Simulation summary

rhombohedral PbRe2O6 (R-3m, No. 166) | r2SCAN+rVV10 | spin polarization P of the electric current (P < 0 for minority spin): 0.00 % | rms Fermi velocity: 4.43 10⁵ m/s | lowest intraband plasma frequency over all polarization directions: 0.92 eV | resistivity × mean free path (ρλ): 28.7 10⁻¹⁶ Ω m² | ρ_0λ along the optimal transport axis: 11.0 10⁻¹⁶ Ω m² | resistivity scaling figure of merit ρ_0 × λ (worst axis): 143.6 10⁻¹⁶ Ω m²
trigonal Cu5Te4 (P-3m1, No. 164) | r2SCAN | spin polarization P of the electric current (P < 0 for minority spin): 0.00 % | lowest intraband plasma frequency over all polarization directions: 1.95 eV | plasma frequency maximized over polarization directions: 3.15 eV | resistivity × mean free path (ρλ): 29.2 10⁻¹⁶ Ω m² | ρ_0λ along the optimal transport axis: 23.9 10⁻¹⁶ Ω m² | resistivity scaling figure of merit ρ_0 × λ (worst axis): 52.8 10⁻¹⁶ Ω m²
tetragonal Zr2O3 (P-4m2, No. 115) | r2SCAN | spin polarization P of the electric current (P < 0 for minority spin): 0.00 % | lowest intraband plasma frequency over all polarization directions: 1.56 eV | plasma frequency maximized over polarization directions: 2.26 eV | resistivity × mean free path (ρλ): 44.6 10⁻¹⁶ Ω m² | ρ_0λ along the optimal transport axis: 37.6 10⁻¹⁶ Ω m² | resistivity scaling figure of merit ρ_0 × λ (worst axis): 71.2 10⁻¹⁶ Ω m²
monoclinic Na2Hf3S6 (C2/m, No. 12) | r2SCAN | spin polarization P of the electric current (P < 0 for minority spin): 0.00 % | lowest intraband plasma frequency over all polarization directions: 1.01 eV | plasma frequency maximized over polarization directions: 4.34 eV | resistivity × mean free path (ρλ): 22.3 10⁻¹⁶ Ω m² | ρ_0λ along the optimal transport axis: 15.2 10⁻¹⁶ Ω m² | resistivity scaling figure of merit ρ_0 × λ (worst axis): 272.6 10⁻¹⁶ Ω m²
orthorhombic Ir3Si4 (Pnma, No. 62) | r2SCAN | spin polarization P of the electric current (P < 0 for minority spin): 0.00 % | lowest intraband plasma frequency over all polarization directions: 2.24 eV | plasma frequency maximized over polarization directions: 4.70 eV | resistivity × mean free path (ρλ): 33.4 10⁻¹⁶ Ω m² | ρ_0λ along the optimal transport axis: 17.2 10⁻¹⁶ Ω m² | resistivity scaling figure of merit ρ_0 × λ (worst axis): 78.1 10⁻¹⁶ Ω m²
tetragonal AlSi2 (I41/amd, No. 141) | r2SCAN | spin polarization P of the electric current (P < 0 for minority spin): 0.00 % | lowest intraband plasma frequency over all polarization directions: 2.46 eV | plasma frequency maximized over polarization directions: 5.30 eV | resistivity × mean free path (ρλ): 20.6 10⁻¹⁶ Ω m² | ρ_0λ along the optimal transport axis: 15.5 10⁻¹⁶ Ω m² | resistivity scaling figure of merit ρ_0 × λ (worst axis): 60.8 10⁻¹⁶ Ω m²
tetragonal K3BaHf2W2O12 (P-4m2, No. 115) | r2SCAN+rVV10 | spin polarization P of the electric current (P < 0 for minority spin): 0.00 % | rms Fermi velocity: 4.51 10⁵ m/s | lowest intraband plasma frequency over all polarization directions: 2.69 eV | resistivity × mean free path (ρλ): 30.5 10⁻¹⁶ Ω m² | ρ_0λ along the optimal transport axis: 30.1 10⁻¹⁶ Ω m² | resistivity scaling figure of merit ρ_0 × λ (worst axis): 30.7 10⁻¹⁶ Ω m²
orthorhombic Tm2NiGe6 (Cmce, No. 64) | r2SCAN | spin polarization P of the electric current (P < 0 for minority spin): 0.00 % | lowest intraband plasma frequency over all polarization directions: 1.53 eV | plasma frequency maximized over polarization directions: 2.65 eV | resistivity × mean free path (ρλ): 42.6 10⁻¹⁶ Ω m² | ρ_0λ along the optimal transport axis: 33.0 10⁻¹⁶ Ω m² | resistivity scaling figure of merit ρ_0 × λ (worst axis): 94.4 10⁻¹⁶ Ω m²
YSbTe4 (P4/nmm) | r2SCAN | spin polarization P of the electric current (P < 0 for minority spin): 0.00 % | lowest intraband plasma frequency over all polarization directions: 0.60 eV | plasma frequency maximized over polarization directions: 8.31 eV | resistivity × mean free path (ρλ): 15.2 10⁻¹⁶ Ω m² | ρ_0λ along the optimal transport axis: 10.2 10⁻¹⁶ Ω m² | rms Fermi velocity: 13.99 10⁵ m/s
KSr2Ca2Pt4Zn2P6 (P-3m1) | r2SCAN | spin polarization P of the electric current (P < 0 for minority spin): 0.00 % | lowest intraband plasma frequency over all polarization directions: 0.07 eV | plasma frequency maximized over polarization directions: 5.65 eV | resistivity × mean free path (ρλ): 17.8 10⁻¹⁶ Ω m² | ρ_0λ along the optimal transport axis: 11.9 10⁻¹⁶ Ω m² | rms Fermi velocity: 6.57 10⁵ m/s
tetragonal LiMgHf (P4/nmm, No. 129) | r2SCAN | spin polarization P of the electric current (P < 0 for minority spin): 0.00 % | lowest intraband plasma frequency over all polarization directions: 2.58 eV | plasma frequency maximized over polarization directions: 3.99 eV | resistivity × mean free path (ρλ): 22.1 10⁻¹⁶ Ω m² | ρ_0λ along the optimal transport axis: 17.9 10⁻¹⁶ Ω m² | resistivity scaling figure of merit ρ_0 × λ (worst axis): 41.7 10⁻¹⁶ Ω m²
rhombohedral Ba2BiCdO6 (R-3, No. 148) | r2SCAN | spin polarization P of the electric current (P < 0 for minority spin): 0.00 % | lowest intraband plasma frequency over all polarization directions: 2.42 eV | plasma frequency maximized over polarization directions: 2.65 eV | resistivity × mean free path (ρλ): 25.4 10⁻¹⁶ Ω m² | ρ_0λ along the optimal transport axis: 23.2 10⁻¹⁶ Ω m² | resistivity scaling figure of merit ρ_0 × λ (worst axis): 26.6 10⁻¹⁶ Ω m²
tetragonal MgGaAl2 (P4/mmm, No. 123) | r2SCAN+rVV10 | spin polarization P of the electric current (P < 0 for minority spin): 0.00 % | rms Fermi velocity: 14.18 10⁵ m/s | lowest intraband plasma frequency over all polarization directions: 9.69 eV | resistivity × mean free path (ρλ): 7.6 10⁻¹⁶ Ω m² | ρ_0λ along the optimal transport axis: 7.6 10⁻¹⁶ Ω m² | resistivity scaling figure of merit ρ_0 × λ (worst axis): 7.7 10⁻¹⁶ Ω m²
Be2Si (Fm-3m) | r2SCAN | spin polarization P of the electric current (P < 0 for minority spin): 0.00 % | lowest intraband plasma frequency over all polarization directions: 3.18 eV | plasma frequency maximized over polarization directions: 3.18 eV | resistivity × mean free path (ρλ): 32.9 10⁻¹⁶ Ω m² | ρ_0λ along the optimal transport axis: 32.9 10⁻¹⁶ Ω m² | resistivity scaling figure of merit ρ_0 × λ (worst axis): 32.9 10⁻¹⁶ Ω m²
orthorhombic Er15Ga2Si14 (Immm, No. 71) | r2SCAN+rVV10 | spin polarization P of the electric current (P < 0 for minority spin): 0.00 % | rms Fermi velocity: 4.44 10⁵ m/s | lowest intraband plasma frequency over all polarization directions: 1.76 eV | resistivity × mean free path (ρλ): 20.0 10⁻¹⁶ Ω m² | ρ_0λ along the optimal transport axis: 8.5 10⁻¹⁶ Ω m² | resistivity scaling figure of merit ρ_0 × λ (worst axis): 73.0 10⁻¹⁶ Ω m²
orthorhombic ScSe2S (Cmcm, No. 63) | r2SCAN+rVV10 | spin polarization P of the electric current (P < 0 for minority spin): 0.00 % | rms Fermi velocity: 17.17 10⁵ m/s | lowest intraband plasma frequency over all polarization directions: 0.38 eV | resistivity × mean free path (ρλ): 15.7 10⁻¹⁶ Ω m² | ρ_0λ along the optimal transport axis: 10.4 10⁻¹⁶ Ω m² | plasma frequency along the a axis: 8.94 eV
orthorhombic Ag3Au2In (Pmmm, No. 47) | r2SCAN | spin polarization P of the electric current (P < 0 for minority spin): 0.00 % | lowest intraband plasma frequency over all polarization directions: 7.20 eV | plasma frequency maximized over polarization directions: 8.13 eV | resistivity × mean free path (ρλ): 10.9 10⁻¹⁶ Ω m² | ρ_0λ along the optimal transport axis: 10.2 10⁻¹⁶ Ω m² | resistivity scaling figure of merit ρ_0 × λ (worst axis): 12.6 10⁻¹⁶ Ω m²
tetragonal Ag3CdIn4 (I4/mmm, No. 139) | r2SCAN+rVV10 | spin polarization P of the electric current (P < 0 for minority spin): 0.00 % | rms Fermi velocity: 14.18 10⁵ m/s | lowest intraband plasma frequency over all polarization directions: 8.55 eV | resistivity × mean free path (ρλ): 8.9 10⁻¹⁶ Ω m² | ρ_0λ along the optimal transport axis: 8.5 10⁻¹⁶ Ω m² | resistivity scaling figure of merit ρ_0 × λ (worst axis): 9.7 10⁻¹⁶ Ω m²
rhombohedral Pt3In2S2 (R-3m, No. 166) | r2SCAN | spin polarization P of the electric current (P < 0 for minority spin): 0.00 % | lowest intraband plasma frequency over all polarization directions: 1.50 eV | plasma frequency maximized over polarization directions: 1.85 eV | resistivity × mean free path (ρλ): 59.1 10⁻¹⁶ Ω m² | ρ_0λ along the optimal transport axis: 52.5 10⁻¹⁶ Ω m² | resistivity scaling figure of merit ρ_0 × λ (worst axis): 79.1 10⁻¹⁶ Ω m²
CdI2-type IrTe2 | r2SCAN+D4 | spin polarization P of the electric current (P < 0 for minority spin): 0.00 % | rms Fermi velocity: 6.38 10⁵ m/s | plasma frequency along the a axis: 5.43 eV | plasma energy along the b direction: 5.43 eV | intraband plasma frequency for c-axis polarisation: 3.94 eV | lowest intraband plasma frequency over all polarization directions: 3.94 eV
rhombohedral HfWC2 (R-3m, No. 166) | r2SCAN | spin polarization P of the electric current (P < 0 for minority spin): 0.00 % | lowest intraband plasma frequency over all polarization directions: 4.64 eV | plasma frequency maximized over polarization directions: 5.50 eV | resistivity × mean free path (ρλ): 12.2 10⁻¹⁶ Ω m² | ρ_0λ along the optimal transport axis: 11.1 10⁻¹⁶ Ω m² | resistivity scaling figure of merit ρ_0 × λ (worst axis): 15.4 10⁻¹⁶ Ω m²
Laves phase Mg2Cu3Si | r2SCAN | spin polarization P of the electric current (P < 0 for minority spin): 0.00 % | lowest intraband plasma frequency over all polarization directions: 4.58 eV | plasma frequency maximized over polarization directions: 6.57 eV | resistivity × mean free path (ρλ): 15.0 10⁻¹⁶ Ω m² | ρ_0λ along the optimal transport axis: 9.7 10⁻¹⁶ Ω m² | resistivity scaling figure of merit ρ_0 × λ (worst axis): 20.6 10⁻¹⁶ Ω m²
orthorhombic NaThSb2 (Pbcm, No. 57) | r2SCAN | spin polarization P of the electric current (P < 0 for minority spin): 0.00 % | lowest intraband plasma frequency over all polarization directions: 1.19 eV | maximum plasma frequency (r2SCAN): 4.63 eV | resistivity × mean free path (ρλ): 40.0 10⁻¹⁶ Ω m² | ρ_0λ along the optimal transport axis: 20.9 10⁻¹⁶ Ω m² | resistivity scaling figure of merit ρ_0 × λ (worst axis): 83.3 10⁻¹⁶ Ω m²
hexagonal Sb2Te (P-3m1) | r2SCAN+rVV10 | spin polarization P of the electric current (P < 0 for minority spin): 0.00 % | rms Fermi velocity: 5.60 10⁵ m/s | lowest intraband plasma frequency over all polarization directions: 0.66 eV | resistivity × mean free path (ρλ): 245.3 10⁻¹⁶ Ω m² | ρ_0λ along the optimal transport axis: 186.0 10⁻¹⁶ Ω m² | resistivity scaling figure of merit ρ_0 × λ (worst axis): 677.1 10⁻¹⁶ Ω m²